## SiO2 on Si(001) (model 4), O atom (bonded to 2 Si at 1.61 to 1.62 Å with an angle of 138°; 2.0 Å from the defect's centre; 3.5 Å into the amorphous SiO2 from the interface) at a Si dangling bond (backed by three O) with added F (charge 0; 2.6 Å into the amorphous SiO2 from the interface) in a stack
HSE06 ΔSCF results
remark: atoms' shifts narrowly missed their lab check; one small model of the interface
defect-induced shift in the O 1s binding energy of the same atom: 0.32 eV

## SiO2-covered 4H-SiC(11-20), O atom (bonded to 3 Si at 1.71 to 1.87 Å; 2.3 Å from the defect's centre; 0.5 Å into the 4H-SiC from the interface) at a Si vacancy (charge +1; spin moment 1 μB; 2.2 Å into the 4H-SiC from the interface) in a stack
PBEsol ΔSCF on HSE06 geometries results
remark: atoms' shifts narrowly missed their lab check; one small model of the interface; the mean of any spin-split line; includes a wider rearrangement of the stack; atoms move off their sites
defect-induced shift in the O 1s binding energy of the same atom: 1.86 eV

## clean Co(0001), O atom (in ClMoO2; bonded to Mo, and to 2 Co of the surface) of the adsorbed product of the step MoO2Cl2 → MoO2Cl* + Cl*, coverage 1.19 per nm²
PBEsol ΔSCF on r²SCAN+rVV10 geometries results
remark: not checked against measurements; the product may have lower forms
BE(O 1s) + Φ(adsorbate-free surface) − BE(O 1s, O bonded to Mo in MoO2Cl2 gas): -2.72 eV

## amorphous Al2O3 on (-201) β-Ga2O3, O atom (bonded to 3 Ga at 1.88 to 1.97 Å; 4.8 Å from the defect's centre; 1.4 Å into the β-Ga2O3 from the interface) at an O vacancy (charge 0; 6.0 Å into the β-Ga2O3 from the interface) in a stack
PBEsol ΔSCF on HSE06 geometries results
remark: atoms' shifts narrowly missed their lab check; one small model of the interface; the glass has partly ordered
defect-induced shift in the O 1s binding energy of the same atom: -0.04 eV
initial-state O 1s binding energy shift relative to the same atom in the defect-free structure: -0.01 eV
contribution of final-state screening to the oxygen 1s XPS shift compared with the same atom without the defect: -0.03 eV

## amorphous In-Ga-O with In:Ga = 3:1, O atom (of a hydroxyl; neighbours Ga at 1.91 Å (which has 4 O), In at 2.23 Å (6 O); H at 0.995 Å; 1.0 Å from the defect) at interstitial H (charge -1; as a hydroxyl; nearest metals Ga at 2.3 Å, In at 2.7 Å, In at 2.8 Å, In at 2.9 Å and In at 3.1 Å)
r²SCAN ΔSCF results
remark: a learned potential made the glass; metals trap two of the electrons, and in HSE06 such forms are almost never as stable as charge +1; includes a lasting rearrangement of the glass; without the cell's charged background, about 0.2 eV higher per unit of positive charge
O 1s core-level shift (CLS) from the mean O binding energy in the pristine film: 0.61 eV

## alpha-quartz O2Si, Cu_{i}-Mg_{Si}, charge -1, atom: O with 1 Si at 1.58 Å, 1 Mg at 1.95 Å and 1 Cu at 1.98 Å, 2.0 Å from the defect
r²SCAN ΔSCF results
remark: such values missed their lab check
ΔBE(O 1s) vs. defect-free bulk: -2.50 eV
initial-state O 1s binding-energy shift with respect to the pristine crystal: -2.02 eV
final-state contribution to the O 1s core-level shift relative to the perfect crystal: -0.48 eV

## monoclinic HfO2 (space group P21/c), La on Hf's site next to Nb on Hf's site, charge 0, atom: O with 1 Nb at 1.95 Å and 2 Hf at 2.13 to 2.18 Å, 1.9 Å from the defect
r²SCAN ΔSCF results
remark: such values missed their lab check
O 1s BE shift referenced to the same crystallographic site in the pristine host: 0.40 eV
O 1s core-level binding energy shift relative to the average over O sites in the perfect crystal: 0.16 eV
O 1s initial-state CLS vs. the equivalent site in defect-free bulk: 0.65 eV
final-state contribution to the O 1s core-level shift relative to the same site in the perfect crystal: -0.25 eV

## amorphous In-Zn-O with In:Zn = 5:1, O atom (neighbours In at 2.13 Å (which has 5 O), In at 2.16 Å (5 O), In at 2.20 Å (6 O), In at 2.42 Å (6 O); 3.38 Å from the defect) at an O vacancy holding two H (charge 0; as two H on metals; the missing O was bonded to 2 In and 1 Zn; nearest metals Zn at 2.0 Å, In at 2.2 Å, In at 2.5 Å, Zn at 2.7 Å and In at 3.5 Å)
r²SCAN ΔSCF results
remark: not checked against measurements; a learned potential made the glass; includes a lasting rearrangement of the glass
O 1s core-level shift (CLS) from the mean O binding energy in the pristine film: -0.10 eV

## β-Si3N4(0001) surface with 6.0 NH2 and 6.0 NH groups per nm², O atom (in C6H14O3V; bonded to C and V; accepting an H bond from N; one of 2 alike) of the adsorbed product of the step N-H* + VO(OiPr)3 → N-VO(OiPr)2* + iPrOH, coverage 0.67 per nm²
PBEsol ΔSCF on r²SCAN+rVV10 geometries results
remark: not checked against measurements; the product may have lower forms
core-level O 1s binding-energy shift (relative to O bonded to C and V in gaseous VO(OiPr)3): -1.29 eV

## Si4O5N2/Si(001) stack, O atom (bonded to 2 Si at 1.60 to 1.61 Å with an angle of 142°; 3.5 Å from the defect's centre; 4.2 Å into the amorphous Si4O5N2 from the other interface) at an N dangling bond (backed by two Si) with O in place of the N (charge 0; 3.6 Å into the amorphous Si4O5N2 from the interface) in a stack
HSE06 ΔSCF results
remark: atoms' shifts narrowly missed their lab check; one small model of the interface
defect-induced shift in the O 1s binding energy of the same atom: -0.13 eV

## amorphous In-Ga-O with In:Ga = 2:1, O atom (neighbours In at 2.12 Å (which has 6 O), In at 2.15 Å (3 O), In at 2.19 Å (6 O); 3.67 Å from the defect) at an O vacancy (charge 0; the missing O was bonded to 4 In; nearest metals In at 1.8 Å, In at 2.1 Å, In at 2.3 Å, In at 2.7 Å and Ga at 3.7 Å)
HSE06 ΔSCF on r²SCAN geometries results
remark: not checked against measurements; a learned potential made the glass
O 1s core-level shift (CLS) from the mean O binding energy in the pristine film: -0.40 eV

## amorphous In-Zn-O with In:Zn = 1:5, O atom (neighbours Zn at 1.94 Å (which has 4 O), Zn at 1.94 Å (4 O), In at 2.06 Å (5 O)), defect-free, quenched sample 6
HSE06 ΔSCF on r²SCAN geometries results
remark: not checked against measurements; a learned potential made the glass
O 1s core-level shift (CLS) from the mean O binding energy in the pristine film: -0.21 eV